Computed values

rev-vdW-DF2 predicts that the reaction 2 CoSi2(s) + CoH(PF3)4(g) → 2 CoP2(s) + CoSi(s) + 3 SiF4(g) + 1/2 H2(g) (remark: this method missed its lab check, putting depositions too far uphill) has a ΔE$_{elec}$ of reaction of -9.94 eV, a reaction free energy at 200 °C with each gas at 1 bar of -11.48 eV, a reaction free energy at 300 °C with each gas at 1 bar of -11.77 eV and a reaction free energy at 400 °C with each gas at 1 bar of -12.06 eV.
r2SCAN+rVV10//rev-vdW-DF2 gives the reaction 5 MoOCl4(g) + 8 SiH3N(CH3)2(g) → Mo5Si3(s) + 5 SiCl4(g) + 3 CH3NCH2(g) + 5 HCN(g) + 5 CO(g) + 26 H2(g) (remark: this method missed its lab check, putting depositions too far uphill) a ΔE$_{elec}$ of reaction of 11.90 eV, a reaction free energy at 200 °C with each gas at 1 bar of -10.61 eV, a reaction free energy at 300 °C with each gas at 1 bar of -14.43 eV and a reaction free energy at 400 °C with each gas at 1 bar of -18.29 eV.
optB88-vdW//rev-vdW-DF2 gives the reaction Ir(CH2CHCH2)(CO)3(g) + 3/4 N2H4(g) → Ir(s) + 3/2 C2H4(g) + 3 CO(g) + H2(g) + 3/4 N2(g) (remark: this method missed its lab check, putting depositions too far uphill) a ΔE$_{elec}$ of reaction of 1.73 eV, a reaction free energy at 200 °C with each gas at 1 bar of -1.74 eV, a reaction free energy at 300 °C with each gas at 1 bar of -2.36 eV and a reaction free energy at 400 °C with each gas at 1 bar of -2.97 eV.
r2SCAN+rVV10//rev-vdW-DF2 predicts that the reaction Cu(hfac)(cod)(g) + Al(CH3)3(g) + 10 H2(g) → CuAl(s) + cod(g) + CH3CCH(g) + C2H4(g) + 3 CH4(g) + 2 H2O(g) + 6 HF(g) (cod: 1,5-cyclooctadiene, hfac: hexafluoroacetylacetonate) (remark: this method missed its lab check, putting depositions too far uphill) has a ΔE$_{elec}$ of reaction of -5.25 eV, a reaction free energy at 200 °C with each gas at 1 bar of -6.15 eV, a reaction free energy at 300 °C with each gas at 1 bar of -6.61 eV and a reaction free energy at 400 °C with each gas at 1 bar of -7.04 eV.
RPBE//rev-vdW-DF2 gives the reaction WH2Cp2(g) + 1/4 CH3CH(CH3)OH(g) → W(s) + 7/2 CH3CCH(g) + 1/4 CO(g) (remark: this method missed its lab check, putting depositions too far uphill) a ΔE$_{elec}$ of reaction of 3.92 eV, a reaction free energy at 200 °C with each gas at 1 bar of 1.38 eV, a reaction free energy at 300 °C with each gas at 1 bar of 0.88 eV and a reaction free energy at 400 °C with each gas at 1 bar of 0.39 eV.
optB88-vdW//rev-vdW-DF2 predicts that the reaction ScCp2Cl(g) + SiCl4(g) + 5/2 H2(g) → ScSi(s) + 5 C2H2(g) + 5 HCl(g) (remark: this method missed its lab check, putting depositions too far uphill) has a ΔE$_{elec}$ of reaction of 16.11 eV, a reaction free energy at 200 °C with each gas at 1 bar of 11.26 eV, a reaction free energy at 300 °C with each gas at 1 bar of 10.34 eV and a reaction free energy at 400 °C with each gas at 1 bar of 9.42 eV.
r2SCAN+rVV10//rev-vdW-DF2 gives the overall Ni(s) deposition reaction from NiCl$_{2}$(g) and HCOOH(g), releasing CO$_{2}$(g) and 2 HCl(g) (remark: this method missed its lab check, putting depositions too far uphill) a ΔE$_{elec}$ of reaction of -1.00 eV, a reaction free energy at 200 °C with each gas at 1 bar of -1.58 eV, a reaction free energy at 300 °C with each gas at 1 bar of -1.66 eV and a reaction free energy at 400 °C with each gas at 1 bar of -1.75 eV.
RPBE//rev-vdW-DF2 predicts that the reaction 2 Al(CH3CH(CH2)CH3)3(g) + Cu(acac)2(g) → CuAl2(s) + 3/2 CH3CHCHC(CH3)O(g) + 6 CH3C(CH2)CH3(g) + 5/2 CO(g) + 4 H2(g) (acac: acetylacetonate) (remark: this method missed its lab check, putting depositions too far uphill) has a ΔE$_{elec}$ of reaction of 4.62 eV, a reaction free energy at 200 °C with each gas at 1 bar of -4.57 eV, a reaction free energy at 300 °C with each gas at 1 bar of -6.21 eV and a reaction free energy at 400 °C with each gas at 1 bar of -7.85 eV.
rev-vdW-DF2 gives the reaction CoCp(CO)2(g) + 4 SiH3Cl(g) → CoSi2(s) + CpH(g) + 2 SiCl2(g) + 2 CO(g) + 11/2 H2(g) (remark: this method missed its lab check, putting depositions too far uphill) a ΔE$_{elec}$ of reaction of 2.58 eV, a reaction free energy at 200 °C with each gas at 1 bar of -0.99 eV, a reaction free energy at 300 °C with each gas at 1 bar of -1.66 eV and a reaction free energy at 400 °C with each gas at 1 bar of -2.33 eV.
rev-vdW-DF2 gives the reaction HfCp2Cl2(g) + SiCl4(g) + 8 H2(g) → HfSi(s) + 5 C2H4(g) + 6 HCl(g) (remark: this method missed its lab check, putting depositions too far uphill) a ΔE$_{elec}$ of reaction of 6.37 eV, a reaction free energy at 200 °C with each gas at 1 bar of 5.29 eV, a reaction free energy at 300 °C with each gas at 1 bar of 4.93 eV and a reaction free energy at 400 °C with each gas at 1 bar of 4.60 eV.
optB88-vdW//rev-vdW-DF2 gives the reaction Ni(EtCp)2(g) + 1/2 Si2H6(g) → NiSi(s) + 2 cyclo[C(CHCH3)CHCHCHCH](g) + 5/2 H2(g) (remark: this method missed its lab check, putting depositions too far uphill) a ΔE$_{elec}$ of reaction of 0.28 eV, a reaction free energy at 200 °C with each gas at 1 bar of -1.91 eV, a reaction free energy at 300 °C with each gas at 1 bar of -2.29 eV and a reaction free energy at 400 °C with each gas at 1 bar of -2.68 eV.
RPBE//rev-vdW-DF2 gives the reaction Ti(CH3)2Cp2(g) + 4 SiH2I2(g) → TiSi(s) + SiI4(g) + 6 C2H4(g) + 2 SiI2(g) (remark: this method missed its lab check, putting depositions too far uphill) a ΔE$_{elec}$ of reaction of 2.26 eV, a reaction free energy at 200 °C with each gas at 1 bar of -0.53 eV, a reaction free energy at 300 °C with each gas at 1 bar of -1.16 eV and a reaction free energy at 400 °C with each gas at 1 bar of -1.78 eV.
optB88-vdW//rev-vdW-DF2 gives the reaction Ru(CO)$_{5}$(g) + 2 Al(C$_{2}$H$_{5}$)$_{3}$(g) → RuAl$_{2}$(s) + 6 C$_{2}$H$_{4}$(g) + 5 CO(g) + 3 H$_{2}$(g) (remark: this method missed its lab check, putting depositions too far uphill) a ΔE$_{elec}$ of reaction of 6.72 eV, a reaction free energy at 200 °C with each gas at 1 bar of -1.21 eV, a reaction free energy at 300 °C with each gas at 1 bar of -2.63 eV and a reaction free energy at 400 °C with each gas at 1 bar of -4.04 eV.
RPBE//rev-vdW-DF2 predicts that the gas-to-solid reaction forming one HfSi$_{2}$(s) from HfBr$_{4}$(g) and 4/3 Si$_{3}$H$_{8}$(g), with 2 SiBr$_{2}$(g) and 16/3 H$_{2}$(g) as by-products (remark: this method missed its lab check, putting depositions too far uphill) has a ΔE$_{elec}$ of reaction of 3.39 eV, a reaction free energy at 200 °C with each gas at 1 bar of 0.48 eV, a reaction free energy at 300 °C with each gas at 1 bar of -0.06 eV and a reaction free energy at 400 °C with each gas at 1 bar of -0.61 eV.
RPBE//rev-vdW-DF2 predicts that the reaction Cu(P(CH3)3)(acac)(g) + 7/4 O2(g) → Cu(s) + CH3C(O)CHCO(g) + P(CH3)3(g) + CO2(g) + 3/2 H2O(g) (acac: acetylacetonate) (remark: this method missed its lab check, putting depositions too far uphill) has a ΔE$_{elec}$ of reaction of -5.89 eV, a reaction free energy at 200 °C with each gas at 1 bar of -7.24 eV, a reaction free energy at 300 °C with each gas at 1 bar of -7.50 eV and a reaction free energy at 400 °C with each gas at 1 bar of -7.76 eV.
rev-vdW-DF2 predicts that the reaction 5 TiCpCl3(g) + 27 SiHCl3(g) → Ti5Si3(s) + 24 SiCl4(g) + 5 CpH(g) + 11 H2(g) (remark: this method missed its lab check, putting depositions too far uphill) has a ΔE$_{elec}$ of reaction of 7.02 eV, a reaction free energy at 200 °C with each gas at 1 bar of 4.35 eV, a reaction free energy at 300 °C with each gas at 1 bar of 3.87 eV and a reaction free energy at 400 °C with each gas at 1 bar of 3.41 eV.
optB88-vdW//rev-vdW-DF2 predicts that the reaction MoO2Br2(g) + 1/2 H2(g) + NH3(g) → MoN(s) + Br2(g) + 2 H2O(g) (remark: this method missed its lab check, putting depositions too far uphill) has a ΔE$_{elec}$ of reaction of 1.42 eV, a reaction free energy at 200 °C with each gas at 1 bar of 1.27 eV, a reaction free energy at 300 °C with each gas at 1 bar of 1.23 eV and a reaction free energy at 400 °C with each gas at 1 bar of 1.19 eV.
optB88-vdW//rev-vdW-DF2 gives the reaction Ti(N(CH3)2)4(g) + 3 AlH3(N(CH3)3)(g) → Al3Ti(s) + 3 N(CH3)3(g) + 4 CH3NCH2(g) + 13/2 H2(g) (remark: this method missed its lab check, putting depositions too far uphill) a ΔE$_{elec}$ of reaction of 5.80 eV, a reaction free energy at 200 °C with each gas at 1 bar of -0.89 eV, a reaction free energy at 300 °C with each gas at 1 bar of -2.11 eV and a reaction free energy at 400 °C with each gas at 1 bar of -3.33 eV.
optB88-vdW//rev-vdW-DF2 predicts that the reaction 2 Mo(N(CH3)2)4(g) + (CH3)2NNH2(g) → Mo2N(s) + 11/2 HN(CH3)2(g) + 7/2 CH3NCH2(g) (remark: this method missed its lab check, putting depositions too far uphill) has a ΔE$_{elec}$ of reaction of -0.39 eV, a reaction free energy at 200 °C with each gas at 1 bar of -5.22 eV, a reaction free energy at 300 °C with each gas at 1 bar of -6.16 eV and a reaction free energy at 400 °C with each gas at 1 bar of -7.09 eV.
optB88-vdW//rev-vdW-DF2 predicts that the reaction W((CH3)3CN)2(N(CH3)2)2(g) + 3 SiH2I2(g) → WSi2(s) + 2 CH3C(CH2)CH3(g) + 2 CH3NCH2(g) + SiI2(g) + 2 NH3(g) + 4 HI(g) (remark: this method missed its lab check, putting depositions too far uphill) has a ΔE$_{elec}$ of reaction of 5.99 eV, a reaction free energy at 200 °C with each gas at 1 bar of 0.75 eV, a reaction free energy at 300 °C with each gas at 1 bar of -0.26 eV and a reaction free energy at 400 °C with each gas at 1 bar of -1.27 eV.
r2SCAN+rVV10//rev-vdW-DF2 predicts that MoF$_{6}$(g) + 3 SiH$_{4}$(g) → Mo(s) + 3 SiF$_{2}$(g) + 6 H$_{2}$(g) (remark: this method missed its lab check, putting depositions too far uphill) has a ΔE$_{elec}$ of reaction of -1.03 eV, a reaction free energy at 200 °C with each gas at 1 bar of -4.57 eV, a reaction free energy at 300 °C with each gas at 1 bar of -5.24 eV and a reaction free energy at 400 °C with each gas at 1 bar of -5.92 eV.
optB88-vdW//rev-vdW-DF2 gives the reaction 27/2 ScSi(s) + Sc(acac)3(g) → 2 Sc2O3(s) + 21/2 ScH2(s) + 27/2 SiC(s) + 3/2 C(s) (acac: acetylacetonate) (remark: this method missed its lab check, putting depositions too far uphill) a ΔE$_{elec}$ of reaction of -27.28 eV, a reaction free energy at 200 °C with each gas at 1 bar of -26.12 eV, a reaction free energy at 300 °C with each gas at 1 bar of -25.41 eV and a reaction free energy at 400 °C with each gas at 1 bar of -24.72 eV.
optB88-vdW//rev-vdW-DF2 predicts that the reaction 3 Al(C2H5)3(g) + 2 NiCp(NO)(g) → Ni2Al3(s) + 2 CH2CHCHCH2(g) + 6 C2H4(g) + 3 C2H6(g) + 2 CO(g) + 1/2 H2(g) + N2(g) (remark: this method missed its lab check, putting depositions too far uphill) has a ΔE$_{elec}$ of reaction of -1.84 eV, a reaction free energy at 200 °C with each gas at 1 bar of -8.61 eV, a reaction free energy at 300 °C with each gas at 1 bar of -9.90 eV and a reaction free energy at 400 °C with each gas at 1 bar of -11.17 eV.
rev-vdW-DF2 gives the reaction Ti(N(CH3)2)2Cl2(g) + 6 SiH3Cl(g) → TiSi2(s) + 4 SiH2Cl2(g) + 2 CH3NCH2(g) + 6 H2(g) (remark: this method missed its lab check, putting depositions too far uphill) a ΔE$_{elec}$ of reaction of 2.27 eV, a reaction free energy at 200 °C with each gas at 1 bar of -0.91 eV, a reaction free energy at 300 °C with each gas at 1 bar of -1.47 eV and a reaction free energy at 400 °C with each gas at 1 bar of -2.04 eV.
r2SCAN+rVV10//rev-vdW-DF2 gives the reaction 3 Ni(dmap)2(g) + 1/2 [AlCl3]2(g) + 3/2 H2(g) → Ni3Al(s) + 3 Hdmap(g) + 3 CH3N(CH3)CH2C(CH3)O(g) + 3 HCl(g) (Hdmap: 1-dimethylamino-2-propanol, dmap: 1-dimethylamino-2-propoxide) (remark: this method missed its lab check, putting depositions too far uphill) a ΔE$_{elec}$ of reaction of 3.26 eV, a reaction free energy at 200 °C with each gas at 1 bar of -1.24 eV, a reaction free energy at 300 °C with each gas at 1 bar of -2.12 eV and a reaction free energy at 400 °C with each gas at 1 bar of -2.99 eV.
r2SCAN+rVV10//rev-vdW-DF2 gives the reaction 7 AlH3(N(CH3)3)(g) + 3 [CuI]3(g) → Cu9Al4(s) + 3 AlI3(g) + 7 N(CH3)3(g) + 21/2 H2(g) (remark: this method missed its lab check, putting depositions too far uphill) a ΔE$_{elec}$ of reaction of -11.13 eV, a reaction free energy at 200 °C with each gas at 1 bar of -17.02 eV, a reaction free energy at 300 °C with each gas at 1 bar of -18.16 eV and a reaction free energy at 400 °C with each gas at 1 bar of -19.31 eV.